DFT results

Q: What does r2SCAN+D3(BJ) give for AlAs4B3 (space group C2/m, monoclinic)?
A: The density is 4.762 g/cm³, the mean distance to the nearest neighbour is 2.081 Å, the lattice constant a is 24.29 Å, the lattice constant b is 3.483 Å, the lattice constant c is 6.117 Å and the β of the conventional cell is 104.6 °.

Task: estimate the PBE result for the indium aluminum antimonide InAl2Sb3 (space group P3m1, trigonal).
Answer: density 4.588 g/cm³, mean distance to the nearest neighbour 2.721 Å, lattice constant a 4.497 Å, lattice constant c 11.03 Å and mean distance from the Al site to its 4 nearest neighbours 2.724 Å

Q: What does PBEsol give for the barium magnesium iridium oxide BaMgIrO4 (space group I4mm, tetragonal)?
A: The density is 7.550 g/cm³, the mean distance to the nearest neighbour is 2.043 Å, the lattice constant a is 3.893 Å, the lattice constant c is 12.13 Å and the mean distance from the Mg site to its 9 nearest neighbours is 2.550 Å.

Q: What does r²SCAN give for F2SSn (space group P4/mmm, tetragonal)?
A: The density is 3.805 g/cm³ and the lattice constant c is 4.749 Å.

Task: estimate the LDA result for the strontium calcium lead oxide SrCaPb2O6 (space group P4/mmm, tetragonal).
Answer: density 7.279 g/cm³, mean distance to the nearest neighbour 2.259 Å, lattice constant a 5.905 Å, lattice constant c 4.175 Å and mean distance from the Pb site to its 6 nearest neighbours 2.088 Å

Task: estimate the PBE result for O6TeW (space group R-3, rhombohedral).
Answer: density 6.617 g/cm³, mean distance to the nearest neighbour 1.919 Å, lattice constant a 5.171 Å, lattice constant c 13.25 Å and mean distance from the O site to its 2 nearest neighbours 1.923 Å

Task: estimate the PBE result for the Ru-Cu compound RuCu (space group P-6m2, hexagonal).
Answer: density 10.40 g/cm³, mean distance to the nearest neighbour 2.637 Å, lattice constant a 2.637 Å, lattice constant c 4.365 Å and mean distance from the Ru site to its 12 nearest neighbours 2.649 Å

Task: estimate the PBE+D3(BJ) result for the tungsten tantalum sulfide W3TaS8 (space group P-6m2, hexagonal).
Answer: density 7.719 g/cm³, mean distance to the nearest neighbour 2.421 Å, lattice constant a 3.191 Å, lattice constant c 24.13 Å and mean distance from the Ta site to its 6 nearest neighbours 2.442 Å

Q: What does PBEsol give for AsBrHgZn (space group R3m, rhombohedral)?
A: The density is 6.038 g/cm³, the mean distance to the nearest neighbour is 2.503 Å, the lattice constant a is 4.397 Å, the lattice constant c is 20.73 Å and the mean distance from the Hg site to its 3 nearest neighbours is 2.544 Å.

Task: estimate the rVV10 result for GeIn2Sb2Te7 (space group P3m1, trigonal).
Answer: density 6.159 g/cm³, mean distance to the nearest neighbour 3.026 Å, lattice constant a 4.374 Å, lattice constant c 23.41 Å and mean distance from the In site to its 6 nearest neighbours 3.073 Å

Q: What does PBE give for ordered Al0.75Sc0.25N (space group P-43m, cubic) (under uniaxial strain of +0.8% in the [110] direction)?
A: The density is 3.237 g/cm³, the mean distance to the nearest neighbour is 1.948 Å, the shortest distance from N to its first shell of neighbours is 1.931 Å, the longest distance from N to its first shell of neighbours is 2.065 Å and the mean transverse strain is -0.231 %.

Q: What does PBEsol give for GeOScTa (space group P-6m2, hexagonal)?
A: The density is 9.176 g/cm³, the mean distance to the nearest neighbour is 2.403 Å, the lattice constant a is 3.118 Å, the lattice constant c is 13.52 Å and the mean distance from the Ge site to its 6 nearest neighbours is 2.747 Å.

Task: estimate the PBE result for purple plague (Al2Au) (space group Fm-3m, cubic) (under uniaxial strain of +1.6% in the [001] direction).
Answer: density 7.476 g/cm³, mean distance to the nearest neighbour 2.626 Å, shortest distance from Al to its first shell of neighbours 2.626 Å, longest distance from Al to its first shell of neighbours 2.626 Å and mean transverse strain -0.640 %
Experiment gives unstrained Al2Au (fcc, Fm-3m) a density of 7.71 g/cm³ (X-ray density from lattice constant).

Task: estimate the PBEsol result for the Mn-Co-Ni compound Mn3Co2Ni (space group Cmmm, orthorhombic).
Answer: density 8.300 g/cm³, mean distance to the nearest neighbour 2.444 Å, lattice constant a 3.997 Å, lattice constant b 11.98 Å, lattice constant c 2.852 Å and mean distance from the Mn site to its 14 nearest neighbours 2.617 Å

Task: estimate the PBE result for HfZr2SnO8 (space group Amm2).
Answer: density 7.238 g/cm³, mean distance to the nearest neighbour 2.057 Å, lattice constant a 3.589 Å, lattice constant b 7.273 Å, lattice constant c 10.68 Å and mean distance from the Sn site to its 4 nearest neighbours 2.069 Å

Q: What does PBEsol give for PbSSeZn (space group R3m, rhombohedral)?
A: The density is 7.293 g/cm³, the mean distance to the nearest neighbour is 2.660 Å, the lattice constant a is 3.884 Å, the lattice constant c is 20.05 Å and the mean distance from the Zn site to its 6 nearest neighbours is 2.639 Å.

Q: What does PBE give for the scandium bismuth titanium oxide ScBi2TiO6 (space group R3, rhombohedral)?
A: The density is 7.604 g/cm³, the mean distance to the nearest neighbour is 2.085 Å, the lattice constant a is 5.801 Å, the lattice constant c is 13.64 Å and the mean distance from the Ti site to its 6 nearest neighbours is 2.051 Å.

Task: estimate the PBEsol result for the Nb-Co-Al compound NbCoAl2 (space group P4/mmm, tetragonal) (magnetic moments reversed on every other (100) plane).
Answer: density 6.064 g/cm³ and mean distance to the nearest neighbour 2.709 Å

Task: estimate the LDA result for gray tin (Sn) (remark: doubtful).
Answer: density 5.811 g/cm³
Experimentally, it has a density of 5.75 g/cm³ (gray tin).

Task: estimate the PBE result for ScSi2TaO8 (space group I-4).
Answer: density 5.887 g/cm³, mean distance to the nearest neighbour 1.739 Å, lattice constant a 4.702 Å, lattice constant c 10.46 Å and mean distance from the Sc site to its 8 nearest neighbours 2.223 Å

Task: estimate the PBEsol result for CdHgSeTe (space group R3m, rhombohedral).
Answer: density 6.862 g/cm³, mean distance to the nearest neighbour 2.697 Å, lattice constant a 4.467 Å, lattice constant c 21.83 Å and mean distance from the Cd site to its 4 nearest neighbours 2.721 Å

Task: estimate the PBEsol result for BGaSb2 (space group R3m, rhombohedral).
Answer: density 5.871 g/cm³, mean distance to the nearest neighbour 2.370 Å, lattice constant a 3.987 Å, lattice constant c 19.97 Å and mean distance from the B site to its 4 nearest neighbours 2.368 Å

Q: What does PBEsol give for Li3Bi (space group P63/mmc)?
A: The density is 4.649 g/cm³, the mean distance to the nearest neighbour is 2.737 Å, the lattice constant a is 4.742 Å, the lattice constant c is 8.429 Å and the mean distance from the Bi site to its 11 nearest neighbours is 2.934 Å.
As measured, Li3Bi (Fm-3m) has a density of 5.06 g/cm³.

Q: What does r²SCAN give for B3Ga4Sb7 (space group R3m, rhombohedral)?
A: The density is 5.726 g/cm³, the mean distance to the nearest neighbour is 2.427 Å, the lattice constant a is 4.072 Å, the lattice constant c is 70.49 Å and the mean distance from the B site to its 4 nearest neighbours is 2.407 Å.